DFT results

Calculations on La4CuGaO8 [C2/m] with SevenNet-0 (machine-learned potential) yield an E_form of -2.76 eV atom⁻¹.

With PET-OMat-S (machine-learned potential), we obtain for a 2D sheet of MgGeI₄ an E_form of -0.83 eV atom⁻¹.

With DFT-LDA, we obtain for In2GaP3 [C2221] (remark: doubtful: it includes the strain energy of another functional's geometry) an E_form of -0.25 eV atom⁻¹.

With r²SCAN, we obtain for ZnWO₃ [R3̄c, No. 167] (remark: doubtful: it includes the strain energy of another functional's geometry) an E_form of -1.66 eV atom⁻¹.

With revTPSS, we obtain for WMoN₂ [P3̄m1, No. 164] (remark: doubtful: it includes the strain energy of another functional's geometry) an E_form of -0.33 eV atom⁻¹.

Calculations on NbMo3S7Se [P3m1] with rev-vdW-DF2 (remark: doubtful: it includes the strain energy of another functional's geometry) yield an E_form of -1.02 eV atom⁻¹.

Calculations on Ba₃HfPb₂O₉ [P4/mmm, No. 123] with GGA-PBE (remark: doubtful: it includes the strain energy of another functional's geometry) yield an E_form of -2.24 eV atom⁻¹.

Calculations on Sn₅Ge₃O₈ [Cm, No. 8] with DFT-LDA (remark: doubtful: it includes the strain energy of another functional's geometry) yield an E_form of -1.30 eV atom⁻¹.

Calculations on W₃MoSe₇Te [Cm, No. 8] with optB88-vdW (remark: doubtful: it includes the strain energy of another functional's geometry) yield an E_form of -0.50 eV atom⁻¹.

With DFT-LDA, we obtain for Re₄Ag [I4/mmm, No. 139] (remark: doubtful: it includes the strain energy of another functional's geometry) an E_form of 0.35 eV atom⁻¹.

Calculations on La₂ScAlO₆ [P4/mmm, No. 123] with GGA-PBEsol yield an E_form of -3.43 eV atom⁻¹.

With RPBE, we obtain for Sc₃InO₆ [R3, No. 146] an E_form of -2.90 eV atom⁻¹.